Computed values

Compound, Theory, Minimum Se-C distance from the central atom to a ligand [Å], max. Se-C bond length (central atom to ligand) [Å], Partial charge on the central Se from IAO population analysis [e], net Bader charge on the Se center [e]
gaseous SeMeEt, PBE0-D3(BJ), 1.941, 1.951, 0.13, 0.16